At the RPBE//r2SCAN+rVV10 level, the etch step (*O)2Si(OH)2 + HCOOH(g) → (*O)Si(OCHO)(OH)2 + *OH (HCOOH breaking the Si-O back bond; once the site has reacted with 1 H2O) on (101) surface of α-cristobalite SiO2 with a single-silanol density of 4.9 nm⁻² (cell area 1.63 nm²) (remark: r2SCAN+rVV10 missed its lab check on barriers) shows an energy barrier from the adsorbed reactants to the transition state of 1.53 eV, an ETS (relative to separated reactants) of 1.19 eV and a reverse activation barrier of 0.51 eV. At the r2SCAN+rVV10 level, one triplet O2 molecule in a-SiOCN containing 11 at.% H (Si40O40N18C10H14 cell) (static geometry at the minimum-energy site of one simulation cell, centre 3.26 Å from the closest atom of the guest-free glass, closest contact O···H = 2.99 Å) (remark: the glass is a bond-switching model; the search can miss sites where the gas takes an electron or reacts) shows a net Bader charge on the molecule of -0.02 e, a retained fraction of the free molecule's spin moment, m/m_free of 0.99, a molecular bond distance d_mol of 1.224 Å, a maximum host-atom displacement of 0.02 Å and a ΔE_strain of the amorphous host of 0.00 eV.